DFT results

Crystal  System  Method  Remark  Result
bare TiN(100)  ordered monolayer of the carboxylic acid C13H26O2 (R-COOH → RCOO* + ½ H2, R = dodecyl)  rev-vdW-DF2  not checked against measurements; a small difference, which magnifies errors  reaction energy per added molecule (on going from 3.20 to 3.74 per nm², negative if favourable) -3.7 eV; reaction energy per added molecule (on going from 3.74 to 4.48 per nm², negative if favourable) -3.4 eV
α-quartz SiO₂(0001) with a surface concentration of geminal silanols of 9.7 × 10¹⁴ cm⁻²  ordered monolayer of the aminosilane C6H17NSi (O-H* + R-SiMe2(NMe2) → O-SiMe2R* + HNMe2, R = ethyl)  BEEF-vdW on rev-vdW-DF2 geometries  not checked against measurements; a small difference, which magnifies errors  reaction energy per added molecule (on going from 1.95 to 2.44 per nm², negative if favourable) -0.7 eV; reaction energy per added molecule (on going from 2.44 to 3.25 per nm², negative if favourable) 1.7 eV
a-Al₂O₃ with an OH site density of 7.2 sites/nm²  inhibitor layer of acetic acid (bound by AcOH + OH* → C2H3O2* + H2O), 1.11 nm² cell  rev-vdW-DF2//r2SCAN+rVV10  r2SCAN+rVV10 missed its lab check on layers' densities and losses; one patch of a glass that a learned potential made; the slab has a lower form  reaction energy per added molecule (from 0 to 0.9 per nm²) -0.65 eV; reaction energy per added molecule (from 0.9 to 1.8 per nm²) -0.70 eV; reaction energy per added molecule (from 1.8 to 2.7 per nm²) -0.81 eV; reaction energy per added molecule (from 2.7 to 3.6 per nm²) -0.17 eV; reaction energy per added molecule (from 3.6 to 4.5 per nm²) 0.51 eV
bare Ru(0001)  ordered monolayer of the phosphonic acid C12H24F3O3P (R-PO(OH)2 → RPO3H* + ½ H2, R = 12,12,12-trifluorododecyl)  optB88-vdW on rev-vdW-DF2 geometries  not checked against measurements; a small difference, which magnifies errors  reaction energy per added molecule (on going from 3.17 to 3.97 per nm², negative if favourable) -4.0 eV; reaction energy per added molecule (on going from 3.97 to 4.54 per nm², negative if favourable) -3.5 eV
clean W(110)  ordered monolayer of the phosphonic acid C4H11O3P (R-PO(OH)2 → RPO3* + H2, R = butyl)  optB88-vdW on rev-vdW-DF2 geometries  not checked against measurements; a small difference, which magnifies errors  reaction energy per added molecule (on going from 3.54 to 4.04 per nm², negative if favourable) -3.9 eV; reaction energy per added molecule (on going from 4.04 to 4.72 per nm², negative if favourable) -4.2 eV
a-HfO₂ with an OH site density of 6.7 sites/nm²  inhibitor layer of pinacolborane (bound by HBpin + H* → BC6H12O2* + H2), 1.19 nm² cell  HSE06-D3(BJ)//r2SCAN+rVV10  r2SCAN+rVV10 missed its lab check on layers' densities and losses; one patch of a glass that a learned potential made; sensitive to the site; the full layer is bonded otherwise than a lone molecule  reaction energy per added molecule (from 2.5 to 3.3 per nm²) -1.00 eV; reaction energy per added molecule (from 3.3 to 4.2 per nm²) 1.48 eV
bare anatase TiO2(101)  ordered monolayer of the phosphonic acid C4H11O3P (R-PO(OH)2 → RPO3H* + H*, R = butyl, H* on a surface anion)  BEEF-vdW on rev-vdW-DF2 geometries  not checked against measurements; a small difference, which magnifies errors  reaction energy per added molecule (on going from 2.58 to 3.45 per nm², negative if favourable) -2.1 eV
clean Cu(100)  ordered monolayer of the thiol C2H6S (R-SH → RS* + ½ H2, R = ethyl)  optB88-vdW on rev-vdW-DF2 geometries  not checked against measurements; without the metal adatoms that real thiolates bind; a small difference, which magnifies errors  reaction energy per added molecule (on going from 3.94 to 4.51 per nm², negative if favourable) -1.6 eV; reaction energy per added molecule (on going from 4.51 to 5.26 per nm², negative if favourable) -1.2 eV
bare Mo(110)  inhibitor layer of methanesulfonic acid (bound by MeSO3H → CH3SO3* + ½ H2), 1.54 nm² cell  optB88-vdW//r2SCAN+rVV10  r2SCAN+rVV10 missed its lab check on layers' densities and losses  reaction energy per added molecule (from 3.9 to 4.6 per nm²) -2.40 eV; reaction energy per added molecule (from 4.6 to 5.2 per nm²) -2.00 eV; reaction energy per added molecule (from 5.2 to 5.9 per nm²) -1.50 eV; reaction energy per added molecule (from 5.9 to 6.5 per nm²) 1.15 eV